Calculated properties

An O atom (bonded to Mo) of intact adsorbed MoO2Cl2 on bare anatase TiO2(101) (coverage 0.86 per nm²) was studied in r²SCAN on r²SCAN+rVV10 geometries (remark: partly dissociated, with a bond stretched by over 18%), where its ground-state QTAIM charge of O equals -0.72 e, its final-state partial charge on O from Bader analysis, including the charge of the core hole equals -0.47 e and its change in adsorbate Bader electron population from the ground state to the core-hole state (overestimates electron transfer) equals 0.33.